Calculated properties

r2SCAN+rVV10 gives a (010)-oriented LaY5Sb6 surface in C2/m (Y2Sb2 termination above LaYSb2) a shift of the outer Y atoms toward the vacuum, relative to the slab midplane of -0.23 angstrom and a shift of the outer Sb atoms toward the vacuum, relative to the slab midplane of 0.13 angstrom.
DFT-r2SCAN predicts that a substitutional Au dopant next to a substitutional P dopant in diamond cubic silicon in Fd-3m (remark: at or just beyond a band edge in HSE06) has an ε(+2/+1) − Ev of -0.17 eV and an ε(−1/−2) − Ev of 0.99 eV.